DFT results

the intermediate in the aqueous cleavage of the Al-As bond of AlCl2(H2O)-AsH2 (a cluster model of AlAs) by HBr, 3 further explicit waters, etchant at 1 mol/L, its parts already together, direct path with no adduct; at this point: with the bond whole and no new group other than water on the metal
functional: B3LYP-D4/C-PCM
Al–As distance to the leaving group: 2.674 Å

ferroelectric Pca2_1 Hf0.5Zr0.5O2(111) film sandwiched between Ru(0001) electrodes under short-circuit conditions, 6 cation planes thick, ordered alloy, hcp Ru strained to fit the film, abrupt single-domain model, polarization counted from cubic fluorite, with W in place of the metal of the electrode's first plane at its top interface, polarized toward the top interface, at the interface that the polarization points away from
functional: r2SCAN+rVV10
remark: not checked against measurements; the film became distorted at an interface
vertical distance between the outermost film cations and the electrode's surface plane: 2.86 Å
interface-plane rumpling on the electrode side: 0.15 Å
areal Bader charge density of the nearer half of the electrode: 1.25 e/nm²
average atoms-in-molecules (AIM) charge q(O) of the film's outermost oxygen: -1.24 e
largest outward offset of the film's O from its terminal cation layer: 0.94 Å

Ge-I, H–C complex (H_i–C_Ge), at the measured lattice, charge 0, C3v symmetry
functional: PBEsol
H-C bond distance at the defect in the 64-site cell with one k-point: 1.126 Å

Mo(110)-(2×1)-O (θ = 1/2, 3-fold hollow sites), O atom (bonded to C, and to 2 Mo of the surface; one of 2 alike) of intact adsorbed tricarbonyl(1,3-cyclohexadiene)ruthenium, coverage 0.89 per nm²
functional: r2SCAN ΔSCF on r2SCAN+rVV10 geometries
remark: not checked against measurements; a bond of the surface opens
core-level O 1s binding-energy shift (relative to O bonded to C in gaseous Ru(chd)(CO)3, after adding the adsorbate-free surface's work function): -2.63 eV
initial-state part of the O 1s shift (relative to O bonded to C in gaseous Ru(chd)(CO)3, after adding the adsorbate-free surface's work function): 0.40 eV
final-state (screening) part of the O 1s shift (relative to O bonded to C in gaseous Ru(chd)(CO)3, after adding the adsorbate-free surface's work function): -3.03 eV

the gas-phase protolysis Rh(EtCp)(cod) + HCOOH → Rh(HCOO)(cod) + EtCpH, EtCpH: 1-ethylcyclopentadiene, cod: 1,5-cyclooctadiene
functional: PW6B95-D3(BJ)//ωB97X-D3(BJ)
remark: the same calculation in ωB97M-V missed its lab check on transition metals' reaction enthalpies
reaction enthalpy ΔHr (298 K): 72.7 kJ mol⁻¹

aminated m-HfO2(001) with 3.8 bridging NH2/nm² and 3.8 bridging OH/nm², C atom (in CO2; bonded to 2 O, and to N of the surface) of reacted CO2 (turned into CH2NO2 (with NH2 from the slab, on Hf)), coverage 0.95 per nm²
functional: PBEsol ΔSCF on r2SCAN+rVV10 geometries
remark: its lab check passed, but had no case like this; the surface is metastable, as it has a lower form; other products may be lower; less sure, as electrons probably drifted into a level that the hole pulls down
C 1s BE (vs. E_vac of the adsorbate-free surface, one-point calibration to experiment): 294.01 eV

GaN (wurtzite), Mg content 16.7% and Ti content 16.7% of cation sites, (0001) film at +2% biaxial strain, one quasi-random Ga32Mg8Ti8N48 cell
functional: LDA
remark: not checked against measurements
longitudinal sound velocity v33^D: 7.20 km/s

3C-GaP, vacancy–Si complex (V_P–Si_Ga), charge -1, spin 1/2, about C1 symmetry, nucleus: P with 4 Ga at 2.35 to 2.41 Å, 2.41 Å from the atom with the most spin
functional: PBEsol on HSE06 geometries
remark: a lower, rearranged state exists; the isotropic part lacks core polarization; in a test radical the isotropic part was over 25% off the all-electron value
isotropic ³¹P hyperfine coupling constant: 141 MHz
³¹P dipolar HFC A_dip (A∥ = A_iso + 2A_dip): 19.2 MHz

4H-SiC in P63mc, No. 186, defect pair of vanadium at the Si position and S at the C position, 4H polytype, charge 0, spin 3/2, on the quasi-cubic site of C and the quasi-cubic site of Si, about Cs symmetry, nucleus: Si with 4 C at 1.81 to 1.91 Å, 3.2 Å from the atom with the most spin, mean of 2 alike
functional: r2SCAN on HSE06 geometries
Voronoi spin population of the atom: 0.028 electrons

AlTa2C in P63/mmc, No. 194, Sc diffusion via vacancies, starting from Sc on Al's site and a vacancy of Al, whose lowest pair has Sc moved to Ta's site
functional: RPBE on r2SCAN geometries
remark: the same calculation in r2SCAN missed its lab check; diffusion in real samples may be far faster
activation energy for diffusion including the vacancy formation energy relative to bulk aluminum: 3.70 eV

CHCCHO* → CHCCH* + O* on Rh(100)
functional: rev-vdW-DF2
remark: not checked against measurements
ΔEr (each adsorbed species calculated separately): 0.19 eV

Nb_5 on single-layer MoTe2, unreacted with the surface
functional: r2SCAN+rVV10
remark: this method missed its lab check; the flat form isn't level
total energy difference, heaped or upright configuration minus flat-lying configuration: -1.57 eV

reaction Ru(C2H5)Cp(CO)2* + O* → Ru(C2H5)Cp(CO)* + CO2* on Ru(10-15)
functional: harmonic transition-state theory on r2SCAN+rVV10//rev-vdW-DF2
remark: the same calculation in rev-vdW-DF2 missed its lab check on barriers; an adsorbate's ring lies on the surface, and has nearly left its metal; a lower path, on which other bonds change too, may exist; a much lower path may exist
300 °C reverse rate constant per site at unit coverages, log10(k/s⁻¹): -15.1

the reaction HCOOH* → HCOO* + H* on Ir(111) precovered with 7.8 CO per nm², 1.03 nm² cell
functional: r2SCAN+rVV10//rev-vdW-DF2
remark: the same calculation in rev-vdW-DF2 missed its lab check on clean surfaces' barriers; the layer rearranges into a higher form than its reference, and a lower one may exist
forward activation barrier from the adsorbed reactant: 0.48 eV
reverse Ea relative to isolated adsorbed products: 1.16 eV
TS energy shift, covered minus clean surface, gas-referenced: 0.24 eV

reaction H2* + O* → OH* + H* on Si-terminated Mo3Si(110) precovered with 14.8 Si per nm², 1.35 nm² cell
functional: r2SCAN+rVV10//rev-vdW-DF2
remark: not checked against measurements; the surface itself rearranges; the layer has a lower arrangement that the search missed
ΔEr (each adsorbed species calculated separately): 0.62 eV

an intermediate of the gas-phase ligand exchange TiHCl3 + BH3 → TiH2Cl2 + BH2Cl, singlet, with both the old and the new bonds
functional: ωB97X-D3(BJ)
entropy relative to the separated reactants at 298 K and 1 bar: -151.2 J/(mol K)
bond length d_Ti–B of the additional bond between the two reacting species: 2.22 Å
bond order (Mayer) of the additional Ti···B bonding interaction between the reactants: 0.45
bond length d_Ti–H of the additional bond between the two reacting species: 1.99 Å
bond order (Mayer) of the additional Ti···H bonding interaction between the reactants: 0.24
net charge of the first reactant fragment from Hirshfeld population analysis: 0.07 e